r²SCAN+SOC gives holes in SrS2 [I4/mcm] a Seebeck coefficient at 900 K (doping 1e+18 per cm³) of 606 μV/K, a Seebeck coefficient at 900 K (doping 1e+19 per cm³) of 408 μV/K, a Seebeck coefficient at 900 K (doping 1e+20 per cm³) of 220 μV/K and a Seebeck coefficient at 900 K (doping 1e+21 per cm³) of 86 μV/K.
r²SCAN+SOC predicts that electrons in Rb6Si2O7 [No. 14] has a Seebeck coefficient at 900 K (doping 1e+18 per cm³) of -531 μV/K, a Seebeck coefficient at 900 K (doping 1e+19 per cm³) of -334 μV/K and a Seebeck coefficient at 900 K (doping 1e+20 per cm³) of -154 μV/K.
r²SCAN+SOC predicts that electrons in NbRhSi [No. 62] (remark: The undoped crystal's own electrons and holes change the coefficient by 10 μV/K or more up to 10²¹ per cm³ at 300 K, up to 10²¹ at 600 K and up to 10²¹ at 900 K, and the second set's often at heavier doping and lower temperature too. Those values, of which some even have their sign reversed, hang on the overlap, and on giving electrons and holes the same relaxation time. HSE06 gives these bands no gap) has a Seebeck coefficient at 900 K (doping 1e+18 per cm³) of 6 μV/K, a Seebeck coefficient at 900 K (doping 1e+19 per cm³) of 6 μV/K, a Seebeck coefficient at 900 K (doping 1e+20 per cm³) of 4 μV/K and a Seebeck coefficient at 900 K (doping 1e+21 per cm³) of -11 μV/K.
HSE06+SOC predicts that holes in Ge2AsS2 [No. 12] has a Seebeck coefficient at 900 K (doping 1e+18 per cm³) of 14 μV/K, a Seebeck coefficient at 900 K (doping 1e+19 per cm³) of 14 μV/K, a Seebeck coefficient at 900 K (doping 1e+20 per cm³) of 13 μV/K and a Seebeck coefficient at 900 K (doping 1e+21 per cm³) of 5 μV/K.